According to r2SCAN+rVV10, TaNi2TeSe (space group Pnma) has a K_0 of 56 GPa.
According to r²SCAN, FeAlN (space group P4/mmm) (remark: the magnetic order is undecided) has a site magnetic moment (max.) of 2.74 μ_B, a magnetic polarization J of 1.07 T, an absolute value of the spin polarization at E_F of 70 % and a ferromagnetic stabilization energy relative to the lowest competing magnetic order of 0.0 meV per magnetic atom.
According to r2SCAN+rVV10, ScZrGe2 (space group I41md) has a ΔE_f of -0.90 eV/atom.
According to G0W0 from r2SCAN, Al₂ZnSiN₄ (space group Pmn2₁) (start: r²SCAN) has a min. E_g^dir (G0W0, r2SCAN start) of 5.92 eV and an energy difference between the lowest direct and fundamental quasiparticle gaps (G₀W₀, r²SCAN starting point) of 0.15 eV.